Calculated properties

amorphous HfSiO4, reaction Si-O + CH3OH → Si-OCH3 + H-O of one molecule with one Si-O bond, at one 1.59 Å bond picked for a low product, with the attacked Si bonded to 4 O, and the leaving O to 1 Si and 1 Hf at an angle of 103° to the bond by r2SCAN on r2SCAN+rVV10 geometries (remark: not checked against measurements; a learned potential made the glass; other bonds change too; the search is unsure in glasses with a metal) => energy of the pre-reaction complex relative to the gas-phase molecule and the bare glass 0.60 eV
gas-phase reaction [IrCl(cod)]2 → 2 IrCl(cod), cod: 1,5-cyclooctadiene by ωB97M-V//PBE0-D3(BJ) (remark: not checked against measurements) => Δ_dissH(298 K) 264.0 kJ/mol, Gibbs energy change on reaction at 700 K and 1 bar 105 kJ/mol
clean (2 × 1) Si(001) surface, band of the twist of GeH2 bonded to two Ge (one mode per cell) at the reacting site after the step Ge2H6(g) → Ge2H5* + H* (at the two atoms of one dimer (bare Si and bare Ge)), 2.4 nm² cell by rev-vdW-DF2 (remark: not checked against measurements; the product may have lower forms) => infrared band strength per cell for out-of-plane polarisation 0.4 km/mol
hydroxylated wurtzite ZnO(0001) (5.6 bridging OH/nm²), C atom (bonded to 3 F and C; one of 2 alike) of intact adsorbed hexafluoroacetylacetone (enol), coverage 0.92 per nm² by PBEsol ΔSCF on r2SCAN+rVV10 geometries (remark: not checked against measurements; the slab has an unscreened polarization field; a bond of the surface opens) => ΔBE(C 1s) relative to the C bonded to 3 F and C in gaseous hfacH, average of 2 such atoms -3.73 eV